Calculated properties

* Co5 Ir1 Mo2 (space group Amm2): rev-vdW-DF2 volume per atom 11.9 A^3/atom
* ScTiCu (space group Cmmm): PBEsol volume per atom 16.7 A^3/atom